Computed values

[optB88-vdW] trigonal Ga₂Fe₆B [#157]: density of electronic states g(E) within roughly 0.4 eV on either side of the Fermi level = 0.715 states/eV per atom, spin polarization near the Fermi level = -43.63 %, maximum site-projected spin moment = 2.371 μ_B
[SCAN] tetragonal AlAuTi [#107], Si_Al defect, 1 in 9: density of electronic states g(E) within roughly 0.4 eV on either side of the Fermi level = 0.504 states/eV per atom